Calculated properties

diamond-cubic germanium, vanadium interstitial defect, at the measured lattice, charge +2, spin 3/2, about Td symmetry, nucleus: Ge with 4 Ge at 2.44 Å, 5.02 Å from the atom with the most spin, mean of 4 alike by PBEsol on HSE06 geometries (remark: the isotropic part lacks core polarization) -> ⁷³Ge Fermi contact hyperfine interaction -4.50 MHz, ⁷³Ge axial hyperfine parameter b (defined by A∥ = a + 2b) -0.24 MHz